Simulation summary

tetragonal Zr2MoGe2 in P4/mbm, (100) surface plane, film 10.2 angstroms in thickness / optPBE-vdW (remark: doubtful: it includes the strain energy of another functional's geometry) / surface energy 2.19 J/m²
cubic MnIrCoAl in F-43m, (110) surface plane, film 10.3 angstroms in thickness / r2SCAN / net moment 1.19 μB per atom
monoclinic In2Al5As5Sb2 in Cm, Pb_In (site 2 of 2), 1 out of 6 / WC (remark: doubtful: it includes the strain energy of another functional's geometry) / substitution energy 1.24 eV
triclinic CsRbLi2SiO4 in P-1 / PBEsol / energy of mixing from Rb2Li2SiO4 and Cs2Li2SiO4 in the P-1 structure -4.348 meV/atom
Mn2Fe3Co2, (110) film, about 11 Å thick (on the ordered crystal's own axes), with Ni for the outermost Co / r2SCAN / net moment 2.63 μB per atom
tetragonal Hf5MnRh4 in P4/mmm, (101) surface plane, film 9.4 angstroms in thickness / r2SCAN / surface energy 2.54 J/m²
orthorhombic Pd14ZnAs in Amm2, Cu_Pd (site 1 of 7), 1 out of 28 / r2SCAN / lattice constant a 8.916 Å / lattice constant b 5.768 Å / lattice constant c 9.216 Å / mean distance from the doped site to its 12 nearest neighbours 2.772 Å / change in volume per atom -0.665 %
tetragonal Pb3Sn2SSe4 in I4/mmm, Pb_Sn^0, supercell size: 30 atoms / r2SCAN (remark: doubtful: the cells may differ in a second way, such as a distortion that only some of them made, so their differences needn't come from the stated change) / computed widest gap near the Fermi level 0.205 eV / computed gap between filled and empty levels 0.205 eV
MoIr7 in Fm-3m, Pd substituting for Ir (next to 12 Ir), 1 in 28 / PBEsol / substitution energy 0.29 eV
triclinic In2Te5 in P1, Mn_In (site 2 of 2), 1 out of 8 / r2SCAN+rVV10 / net spin moment of the cell 4 μB / largest spin moment on one atom 4.202 μB
orthorhombic CoNiInSb in Pmma / SevenNet-0 (machine-learned potential) / energy of formation -0.08 eV per atom
Al5S8 in F-43m / SevenNet-0 (machine-learned potential) / volume 18.9 Å³ per atom
Fe3Pt2, (001) surface slab, t_film ≈ 9 Å, surface ∥ parent {100}_cubic, outermost Fe → Ru / r2SCAN / net moment 1.54 μB per atom
orthorhombic LiBC2O4F2 in Cmcm, v_C^0, 40-atom supercell, referenced to the pure elements / PBEsol / defect formation energy 2.42 eV
hexagonal Hf6GaP2 in P-62m, (10-10) surface plane, film 18.5 angstroms in thickness / r2SCAN / surface energy 1.91 J/m²
tetragonal Ti2VAu in P4_2/mmc, Va_Ti^0, supercell size: 32 atoms / HSE06 / density of states within about 0.4 eV of the Fermi level 0.485 states/eV per atom / spin polarisation near the Fermi level 5.96 % / net spin moment of the cell 6.087 μB / largest spin moment on one atom 1.786 μB